Simulation summary

Ti6IrCu in P4/mmm | DFT (r2SCAN) (remark: the magnetic order is undecided) | net magnetic moment μ: 0.79 μ_B/atom
tetragonal CuInMgSe4Zn in I-4, #82 | r²SCAN+rVV10 | ΔEf: -0.82 eV atom⁻¹
monoclinic GeN4Si2 in P21/m, #11 | DFT (r2SCAN) | ΔEf: -0.90 eV atom⁻¹
rock-salt scandium arsenide | DFT (r2SCAN) | modulus of elasticity in shear: 61 GPa | Young modulus: 150 GPa
monoclinic Al2FeTa in Cm, #8 | DFT (r2SCAN) | maximum local magnetic moment: 2.38 μB | μ0M: 0.00 T | absolute spin polarisation at the Fermi level: 0.00 % | energy of the lowest non-ferromagnetic order relative to the ferromagnetic state: -24 meV per magnetic atom
Cs2CuGaCl6 in Fm-3m, (311) surface | DFT (r2SCAN) (remark: perhaps lowered by a distortion) | specific surface energy: 0.13 J/m^2
rhombohedral CrCuMgTe3 in R3m, #160 | r²SCAN+rVV10 (remark: the magnetic order is undecided) | maximum local magnetic moment: 3.28 μB | μ0M: 0.24 T | absolute spin polarisation at the Fermi level: 67 % | energy of the lowest non-ferromagnetic order relative to the ferromagnetic state: 0.0 meV per magnetic atom
AlVBO5 in P21/c | r²SCAN+U | density ρ: 3.34 g cm⁻³ | energy above the lowest-energy combination of other phases: 42 meV/atom
monoclinic NdTe3Ti in P21/m, #11 | r²SCAN+rVV10 (remark: 4f moments left out) | maximum local magnetic moment: 1.14 μB | μ0M: 0.01 T | absolute spin polarisation at the Fermi level: 50 % | energy of the lowest non-ferromagnetic order relative to the ferromagnetic state: -57 meV per magnetic atom
PbTi13N13 in P4/nmm | DFT (r2SCAN) | net magnetic moment μ: 0.00 μ_B/atom
tetragonal AlN5Ni2Zr2 in I4/mmm, #139 | DFT (r2SCAN) | ΔEf: -0.90 eV atom⁻¹
hexagonal nickel oxide (NiO) in P63/mmc, #194 | r²SCAN+U+rVV10 | density ρ: 6.78 g cm⁻³; vs lab value: NiO (Fm-3m): density = 6.69 g/cm³ (293 K)